crystal  space group  case  theory  remark  E − E(most stable mid-terrace site) [eV]
cubic cobalt (Co)  Fm-3m, cubic  N atom adsorption on the (111) surface, N in a mid-terrace fcc site on unreconstructed vicinal (332), coordinated to 3 terrace Co, close-packed B-type steps (triangular microfacet), terrace width 11.3 Å, one N per 7.3 Å of step  DFT (PBEsol)  not checked against measurements; on a coarse k-mesh; may be a saddle  0.20